First-principles data

Within HSE06, interstitial Cl in 3C-SiC [F-43m] (remark: a lower state may be missing; this method missed its lab check) is found to have a charge-state transition level (+1/0) referenced to the VBM of 2.15 eV and a charge-state transition level (+1/0) under the CBM of 0.08 eV.
Within HSE06, a substitutional Si impurity at the Ta site (Si_Ta) in anosovite-type N₅Ta₃ (on the 8f site with 6 N neighbours at a mean 2.09 Å) (remark: a further charge may be stable; not checked against measurements) is found to have a maximum stable charge state, q_max of 3 e and a lowest stable charge state q of -1 e.